Simulation summary

compound & symmetry & theory & result \\
\hline
melilite-type ZnBa$_{2}$Ge$_{2}$OS$_{6}$ & - & r²SCAN & pressure coefficient of the band gap dE_g/dP 44.8 meV/GPa; computed band gap volume deformation potential -2.06 eV; computed logarithmic volume derivative of the minimum direct bandgap -1.97 eV; incompressibility K 45.9 GPa \\
As$_{6}$O$_{13}$ & P2$_{1}$/m, #11 & r²SCAN & minimum As–O interatomic distance 1.74 Å \\
ScHfRhZn & P4mm & r²SCAN & Fermi-level DOS projected onto Sc 3d orbitals (per eV per Sc atom) 0.70; Fermi-level DOS projected onto Hf 5d orbitals (per eV per Hf atom) 1.06; Fermi-level DOS projected onto Rh 4d orbitals (per eV per Rh atom) 0.70; Fermi-level DOS projected onto Zn 3d orbitals (per eV per Zn atom) 0.024 \\
Sr$_{2}$Fe$_{2}$F$_{10}$·H$_{2}$O & Cmce, #64 & HSE & computed E$_{g}$^dir 5.10 eV \\